Calculated properties

KRbHgTe [#216] / HSE06 / E_onset (α = 10 μm⁻¹): 2.769 eV / reflectance at 589 nm: 21.25 % / optical constant n at 589 nm: 2.710 / k at 589 nm: 0.000 / optical constant n at 193 nm: 1.845 / k at 193 nm: 1.105
Ni2Pt2Al [#12] / PBEsol / lowest optical phonon frequency at Γ (imaginary shown as negative): 113.9 cm⁻¹
Cu6Ge2S [#189] / r2SCAN (remark: doubtful) / average nearest-neighbor distance: 2.477 Å
ordered SnS1.5Te0.5 [#12] / rVV10 / formation enthalpy: -0.37 eV per atom
Li2ThGeS4 [#10] / PET-MAD-S 1.6 (machine-learned potential) / volume per atom: 20.7 Å³/atom
MgGa2HfO6 [#146] / HSE06 / computed bandgap: 5.43 eV
NaLaSe2 [#164] / LMBJ / orientationally averaged effective hole mass (harmonic average): 0.886 m_0
Ti3Ru [#71], at the lattice parameters of Zr3Ru / PET-OMat-S (machine-learned potential) (remark: without LO-TO splitting) / highest phonon wavenumber at q = 0 (without LO–TO splitting): 165 cm⁻¹
Ga2Al2N3P [#156], +0.8% [1-100] uniaxial strain / AM05 / D(E) averaged from about 0.2 eV below to about 0.2 eV above EF: 0.076 states/eV per atom
CaMgCdSb2 [#8] / PET-OMAD-S (machine-learned potential) / volume per atom: 27.7 Å³/atom
Sn2As2Te5 [#8], at the lattice parameters of Sn2Sb2Te5 / r2SCAN / lowest optical phonon frequency at Γ (imaginary shown as negative): -90.69 cm⁻¹
Sn3SeTe2 [#164], at the lattice parameters of Ge3SeTe2 / r2SCAN (remark: without LO-TO splitting) / highest phonon wavenumber at q = 0 (without LO–TO splitting): 171 cm⁻¹
GaMoO4F [#129], at 12 GPa / HSE12s (remark: without LO-TO splitting) / highest phonon wavenumber at q = 0 (without LO–TO splitting): 1107 cm⁻¹
KHSe [#160] / r2SCAN / elastic-constant Debye temperature TD: 174.1 K
PbZn3Se2Te2 [#38] / HSE06 / computed direct band gap: 2.073 eV
NbPt6Ga [#123] / MACE-MPA-0 (machine-learned potential) / modulus of rigidity (Hill average): 80.75 GPa / VRH Young's modulus: 217.2 GPa / elastic tensor component C11: 332.5 GPa / elastic tensor component C12: 185.7 GPa / elastic tensor component C13: 189.5 GPa / elastic tensor component C33: 303.7 GPa
ordered Hf2.5Zr0.5GaN [#38], at the lattice parameters of ZrV5Ga2N2 / r2SCAN (remark: without LO-TO splitting) / highest phonon wavenumber at q = 0 (without LO–TO splitting): 766 cm⁻¹
Ga2AlNP2 [#156], +1% (0001) biaxial strain / PET-OMAD-S+D3(BJ) (machine-learned potential) / volume per atom: 16.8 Å³/atom
CaPbF6 [#225], at 6 GPa / SCAN+rVV10 / volume per atom: 18.3 Å³/atom
Sr6SnPbNF [#216] / revTPSS / formation enthalpy: -1.19 eV per atom
ordered In0.75Ga0.25As0.5Sb0.5 [#12] / r2SCAN+SOC / formation enthalpy: -0.05 eV per atom
MoNi3 [#223] / PET-OMat-S (machine-learned potential) / elastic tensor component C11: 429.2 GPa / elastic tensor component C12: 121.6 GPa / elastic tensor component C44: -0.46 GPa
Rb3O4F [#139] / SevenNet-l3i5 (machine-learned potential) / formation enthalpy: -1.31 eV per atom
GeGaAsTe [#156] / PET-OMAD-S+D3(BJ) (machine-learned potential) (remark: doubtful: it relaxed to a cell whose proportions differ from the given one's by over 8%) / bulk elastic modulus: 41 GPa
ZrGeO4 [Cmmm], -1.5% biaxial strain in the (010) plane / r2SCAN / E(ε) − E(0): 11.70 meV per atom / mean in-plane stress σ∥ (positive = tensile): -11.09 GPa
TaAu2Al [#194] / PBEsol (remark: without LO-TO splitting) / highest phonon wavenumber at q = 0 (without LO–TO splitting): 303 cm⁻¹
RbMg4Sb3 [#166] / PET-MAD-S 1.6+D3(BJ) (machine-learned potential) / modulus of rigidity (Hill average): 19.86 GPa / VRH Young's modulus: 48.85 GPa / elastic tensor component C11: 63.05 GPa / elastic tensor component C12: 24.96 GPa / elastic tensor component C13: 12.69 GPa / elastic tensor component C33: 49.36 GPa
MgPb3SnS5 [#160], -3.6% [0001] uniaxial strain / PET-OMAD-S (machine-learned potential) / volume per atom: 23.4 Å³/atom
AlGa2P2Sb [Cm], +1% biaxial strain in the (100) plane / LDA / computed bandgap: 0.76 eV
Ga2AsBi [#122] / mBJ / computed bandgap: 0.00 eV
LuAl [Pm-3m], +0.8% uniaxial strain along [001] / SevenNet-l3i5 (machine-learned potential) (remark: without LO-TO splitting) / highest phonon wavenumber at q = 0 (without LO–TO splitting): 238 cm⁻¹
GaN [P42/mnm], at 8 GPa / HSE06 / computed direct band gap: 3.464 eV [experiment: GaN (P63mc) at ambient pressure: band gap 3.5 eV (bulk)]